{"formula": "zinc blende GaN with Mg on 25% of the cation sites and Ta on 12.5% of the cation sites", "case": "stress-free, one quasi-random Ga30Mg12Ta6N48 cell", "xc": "r2SCAN+rVV10", "effective coordination number of N": 3.8, "mean bond length of N [Å]": 1.973}
{"formula": "layered hexagonal phase of AlN containing magnesium at 12.5% and silicon at 12.5% of the cation sites, constrained to stay flat", "case": "stress-free, one quasi-random Al36Mg6Si6N48 cell", "xc": "r2SCAN+rVV10", "effective coordination number of N": 4.5, "mean bond length of N [Å]": 1.934}
{"formula": "wurtzite AlN co-doped with Mg (8.33% of cation sites) and Hf (8.33% of cation sites)", "case": "(0001) film at -1% biaxial strain, one quasi-random Al40Mg4Hf4N48 cell", "xc": "r2SCAN+rVV10", "effective coordination number of N": 3.9, "mean bond length of N [Å]": 1.905}
{"formula": "zinc blende Al₀.₇₅Sc₀.₂₅N doped with 16.7% Ga on the cation sites", "case": "stress-free, one quasi-random Al28Sc12Ga8N48 cell", "xc": "r2SCAN+rVV10", "effective coordination number of N": 3.9, "mean bond length of N [Å]": 1.943}
{"formula": "zinc and tungsten co-doped AlN, rocksalt phase, at 6.25% and 2.08% of the cation sites, respectively", "case": "stress-free, one quasi-random Al44Zn3WN48 cell", "xc": "r2SCAN+rVV10", "effective coordination number of N": 5.9, "mean bond length of N [Å]": 2.028}
{"formula": "vacancy-compensated, anion-doped Pca2₁ Hf₀.₅Zr₀.₅O₂ with N on 3.12% of anion sites and 1.56% of O sites empty", "case": "stress-free, one quasi-random Hf16Zr16O61N2 cell", "xc": "r2SCAN+rVV10", "effective coordination number of N": 3.8, "mean bond length of N [Å]": 2.130}
{"formula": "wurtzite GaN co-doped with Mg (8.33% of cation sites) and Zr (8.33% of cation sites)", "case": "(0001) film at -2% biaxial strain, one quasi-random Ga40Mg4Zr4N48 cell", "xc": "r2SCAN+rVV10", "effective coordination number of N": 3.9, "mean bond length of N [Å]": 1.948}
{"formula": "wz-Al₀.₇₅Sc₀.₂₅N with Hf and compensating vacancies on 6.25% and 2.08% of the cation lattice sites, respectively", "case": "(0001) film at -1% biaxial strain, one quasi-random Al32Sc12Hf3N48 cell", "xc": "r2SCAN+rVV10", "effective coordination number of N": 3.7, "mean bond length of N [Å]": 1.934}
{"formula": "layered hexagonal Al₀.₆₇Sc₀.₃₃N doped with 8.33 cat% Ga, held flat", "case": "clamped to the wurtzite phase's (0001) plane at -3% biaxial strain, one quasi-random Al28Sc16Ga4N48 cell", "xc": "r2SCAN+rVV10", "effective coordination number of N": 3.1, "mean bond length of N [Å]": 1.831}
{"formula": "magnesium and zirconium co-doped AlN, rocksalt phase, at 25% and 25% of the cation sites, respectively", "case": "stress-free, one quasi-random Al24Mg12Zr12N48 cell", "xc": "r2SCAN+rVV10", "effective coordination number of N": 5.7, "mean bond length of N [Å]": 2.125}
{"formula": "vacancy-compensated Be-doped zinc-blende Al₀.₆₇Sc₀.₃₃N (12.5% of cation sites substituted, 4.17% of N sites vacant)", "case": "stress-free, one quasi-random Al26Sc16Be6N46 cell", "xc": "r2SCAN+rVV10", "effective coordination number of N": 3.6, "mean bond length of N [Å]": 1.907}
{"formula": "layered hexagonal Ga₀.₇₅Sc₀.₂₅N doped with 4.17 cat% La, held flat", "case": "stress-free, one quasi-random Ga34Sc12La2N48 cell", "xc": "r2SCAN+rVV10", "effective coordination number of N": 3.8, "mean bond length of N [Å]": 2.021}